DFT results

Within transition-state theory on optB88-vdW//r²SCAN+rVV10, the reaction Ru(tmm)(CO)3 → Ru(tmm)(CO)2* + CO (Ru(tmm)(CO)3 = tricarbonyl(trimethylenemethane)ruthenium) at a full inhibitor layer of CF3COOH (bound by CF3COOH + OH* → C2O2F3* + H2O; 3.4 per nm²), less one molecule per cell, on amorphous SiO2 film surface with an areal OH density of 4.1/nm² (1.45 nm² cell, gas at 10 Pa) (remark: not checked against measurements; an unconfirmed saddle; one patch of a glass that a learned potential made; the slab has a lower form; with estimated vibrations) is found to have a log10 of the site-normalised net rate (s⁻¹) at 150 °C, parallel reactions not considered of -13.8, a log10 of the site-normalised net rate (s⁻¹) at 250 °C, parallel reactions not considered of -11.5 and a log10 of the site-normalised net rate (s⁻¹) at 350 °C, parallel reactions not considered of -9.9.